Within MACE-MPA-0 (machine-learned potential), orthorhombic HgCd3RbAs3 (Pmm2) (remark: doubtful: the cell and its end members may not have kept one structure) is found to have a formation energy referenced to the P4/mmm phases of RbHg4As3 and RbCd4As3 of 4.645 meV atom⁻¹.

Sb substituting for Sn (next to 2 S and 4 Se) in a sheet of Sn2GeSSe5 (1 in 6) was studied in r²SCAN+rVV10 (remark: doubtful), where its M_tot per cell equals 1 μB.

A (001)-oriented surface of cubic HgGa (P2_13) (11.4 Å film) was studied in PET-OMat-S (machine-learned potential), where its surface energy equals 0.1 J m⁻².

A Se_Te center in a sheet of CuTe (1 in 16) was studied in DFT (PBEsol), where its DOS near EF (about ±0.4 eV) equals 0.331 states/eV per atom.

A sheet of Bi2Sb2S3Te3 was studied in PW91, where its ionisation energy equals 5.6 eV.

tetragonal Al2NiCo (I4/mmm) was studied in EAM (force field), where its average volume per atom equals 12 Å3/atom.

A (001)-oriented surface of B1 PbTe (16.1 Å film) was studied in hybrid DFT (HSE06), where its calculated Eg (direct) equals 1.193 eV. In the lab, bulk PbTe (rocksalt, Fm-3m) shows a smallest direct gap of 0.32 eV (300 K).

A (11-20)-oriented surface of trigonal GeSi2C2Sn (P3m1) (3.5 Å film) was studied in DFT (PBEsol), where its electron affinity equals 4.2 eV.

Ga substituting for Si (site 1 of 2) in HfSiC2 (P3m1) (1 in 18) was studied in DFT (r2SCAN), where its lattice constant a equals 3.316 Å, its c-axis lattice parameter equals 11.05 Å, its average nearest-neighbor distance at the 4-coordinate dopant site equals 2.117 Å and its atomic volume change ΔΩ/Ω0 equals 0.441 %.

Within DFT (PBE), a (100)-oriented slab of CdAl2 (about 9 Å thick ({110} on the underlying cubic axes)) (remark: doubtful) is found to have a DOS near EF (about ±0.2 eV) of 0.368 states/eV per atom.

A Se_P center (site 2 of 3) in monoclinic Nb4AsP3 (Cc) (1 in 12) was studied in PW91, where its calculated HOMO-LUMO gap equals 0.000 eV.

A S_W⁰ center in hexagonal MoWS2Te2 (P-6m2) (24-atom cell, from the pure elements) was studied in r²SCAN+rVV10 (remark: doubtful: it includes the strain energy of another functional's geometry), where its defect formation enthalpy ΔHf equals 4.8 eV.